Computed values

Within DFT (r2SCAN), LaNi2Cu4 in I4/mmm is found to have a G of 45.3 GPa, a Young modulus of 122 GPa, a ν of 0.34, a mass per unit volume of 8.61 g/cm3, a B of 128 GPa and a universal anisotropy of 0.69.
Within r2SCAN+U+rVV10, sodium hexachloromolybdate(III) (Na3MoCl6) in P-31c is found to have a G of 9.2 GPa, a Young modulus of 24.4 GPa, a ν of 0.33, a mass per unit volume of 2.57 g/cm3, a B of 23.8 GPa and a universal anisotropy of 0.21.
Within DFT (r2SCAN), PbAlIO6 in P312 is found to have a G of 53.4 GPa, a Young modulus of 138 GPa, a ν of 0.29, a mass per unit volume of 6.27 g/cm3, a B of 105 GPa and a universal anisotropy of 0.97.
Within r2SCAN+rVV10, Cs2AgVS4 in Fddd is found to have a G of 7.0 GPa, a Young modulus of 18.9 GPa, a ν of 0.34, a mass per unit volume of 3.79 g/cm3, a B of 19.2 GPa and a universal anisotropy of 4.4.
Within DFT (r2SCAN), GdCu5 in P6/mmm is found to have a G of 45.1 GPa, a Young modulus of 120 GPa, a ν of 0.33, a mass per unit volume of 8.95 g/cm3, a B of 121 GPa and a universal anisotropy of 0.04.
gadolinium(III) telluride (Gd2Te3) in Pnma was studied in r2SCAN+rVV10, where its G equals 30.0 GPa, its Young modulus equals 76.3 GPa, its ν equals 0.27, its mass per unit volume equals 7.53 g/cm3, its B equals 55.5 GPa and its universal anisotropy equals 0.18. In the lab, it shows a density of 7.7 g/cm³ (orthorhombic, 298 K).
Within DFT (r2SCAN), Ba3Ag2In in Cmmm is found to have a G of 13.7 GPa, a Young modulus of 34.7 GPa, a ν of 0.27, a mass per unit volume of 5.76 g/cm3, a B of 24.8 GPa and a universal anisotropy of 0.14.
Within DFT (r2SCAN), Rh4B3 in R-3m is found to have a G of 92.6 GPa, a Young modulus of 249 GPa, a ν of 0.35, a mass per unit volume of 9.65 g/cm3, a B of 266 GPa and a universal anisotropy of 1.6.
Within r2SCAN+U, PbFe2(AsO4)2(OH)2 in C2/m is found to have a G of 46.4 GPa, a Young modulus of 120 GPa, a ν of 0.29, a mass per unit volume of 5.30 g/cm3, a B of 94.2 GPa and a universal anisotropy of 0.25. Experimentally, PbFe2(AsO4)2(OH)2 (carminite, Cccm) has a density of 5.46 g/cm³ (X-ray cell).
W2Mo3 in I4/mmm was studied in DFT (r2SCAN), where its G equals 141 GPa, its Young modulus equals 364 GPa, its ν equals 0.29, its mass per unit volume equals 13.8 g/cm3, its B equals 292 GPa and its universal anisotropy equals 0.12.
Within DFT (r2SCAN), Sr2Cu4AlSi in P-3m1 is found to have a G of 31.7 GPa, a Young modulus of 81.8 GPa, a ν of 0.29, a mass per unit volume of 4.95 g/cm3, a B of 61.7 GPa and a universal anisotropy of 3.0.
Sm3SbO3 in C2/m was studied in DFT (r2SCAN), where its G equals 43.9 GPa, its Young modulus equals 115 GPa, its ν equals 0.31, its mass per unit volume equals 7.37 g/cm3, its B equals 99.4 GPa and its universal anisotropy equals 0.11.
Within DFT (r2SCAN), Mg5ZrAu4 in P4/mmm is found to have a G of 37.1 GPa, a Young modulus of 97.2 GPa, a ν of 0.31, a mass per unit volume of 8.97 g/cm3, a B of 85.2 GPa and a universal anisotropy of 1.5.
Within DFT (r2SCAN), FeRh4Zn2In in P4/mmm is found to have a G of 84.7 GPa, a Young modulus of 222 GPa, a ν of 0.31, a mass per unit volume of 10.5 g/cm3, a B of 194 GPa and a universal anisotropy of 0.55.
ScRhSi2 in Pnma was studied in DFT (r2SCAN), where its G equals 93.3 GPa, its Young modulus equals 232 GPa, its ν equals 0.24, its mass per unit volume equals 5.61 g/cm3, its B equals 150 GPa and its universal anisotropy equals 0.17. Measurements on ScRhSi2 (Pnma) find a density of 5.62 g/cm³ (ordered YZn3 type, from lattice constants, X-ray diffraction).
Zr3Ru2 in P4/mmm was studied in DFT (r2SCAN), where its G equals 75.6 GPa, its Young modulus equals 195 GPa, its ν equals 0.29, its mass per unit volume equals 8.58 g/cm3, its B equals 157 GPa and its universal anisotropy equals 0.30.